r2SCAN+rVV10 run on bare Al(111), surface Al atom (bonded to 6 Al, and to F of the adsorbate; 0.4 Å above the adsorbate-free surface's top heavy atom) beside adsorbed atomic F, coverage 0.91 per nm² finished: Al-Al bond length (min) = 2.86 Å, longest Al–Al bond length = 2.87 Å, Al(surface)-F(adsorbate) bond distance = 1.68 Å